We ran r2SCAN on Fe$_2$O$_9$Se$_3$ (P6$_3$/m, hexagonal) (under uniaxial strain of +3% in the [0001] direction) (remark: not the ground state) and found that its mean electron effective mass is 1.92 m_e.